amorphous In-Ga-O with In:Ga = 1:5, O atom (bonded to 3 Ga; 3.05 Å from the defect) at an O vacancy (charge 0; the missing O was bonded to 1 In and 2 Ga; nearest metals Ga at 1.3 Å, Ga at 1.4 Å, In at 2.6 Å, Ga at 3.3 Å and In at 3.7 Å)
functional: DFT (r2SCAN)
remark: such values missed their lab check; a learned potential made the glass
¹⁷O quadrupolar coupling constant C_Q: 5.67 MHz
electric field gradient asymmetry parameter: 0.18

diamond cubic Si, germanium on a lattice site complexed with selenium on a lattice site, charge +1, spin 1/2, about C3v symmetry, nucleus: Si with 4 Si at 2.35 to 2.36 Å, 7.93 Å from the atom with the most spin, mean of 3 alike
functional: hybrid DFT (HSE06)
remark: probably depends on the cell's size; the isotropic part lacks core polarization
²⁹Si principal hyperfine coupling constant (smallest in magnitude): -9.33 MHz
middle principal silicon-29 HFC value by magnitude: -9.99 MHz
²⁹Si A-tensor eigenvalue of greatest magnitude: -11.3 MHz